Computed values

According to r2SCAN+rVV10, Ba8Pd3Au (R-3m) has a logarithmic volume derivative of the magnetic moment of -1.82 and a modulus of hydrostatic compression of 12.8 GPa.

According to DFT-r2SCAN, Ba2Cu2ThS5 (C2/m) has a mean Ba Bader volume of 26.2 Å^3, a mean Cu Bader volume of 13.8 Å^3, a mean Th Bader volume of 20.4 Å^3 and a mean S Bader volume of 28.0 Å^3.

At the r2SCAN+U level, K2FeTeO6 (R-3m) shows a volume per atom of 13.4 Å^3/atom.

At the r2SCAN+rVV10 level, Ba3GaBi3 (Cmce) shows a formation enthalpy of -0.99 eV atom⁻¹.